DFT results

transition-state theory on rev-vdW-DF2//r2SCAN+rVV10 (no better than guessing on published processes) gives the initial uptake of bis(acetylacetonato)dicarbonylruthenium after the inhibitor (dimethylamino)trimethylsilane (100 Pa; a layer with a one-molecule gap in each cell wherever it stays) on clean Ru(0001) vs. amorphous SiO$_2$ with 4.1 OH/nm² (precursor pressure at the surface 10 Pa) (remark: this method missed its lab check on sticking probabilities; first steps on ideal surfaces, not a film's selectivity; one patch of a glass that a learned potential made; the slab has a lower form; this approach missed its lab check on selectivity; uptake on Ru(0001) may be too high; uptake on SiO2 is rough) a log10 of the uptake rate ratio of Ru(0001) to SiO$_2$ at 150 °C of 20.7 and a log10 of the uptake rate ratio of Ru(0001) to SiO$_2$ at 250 °C of 18.2.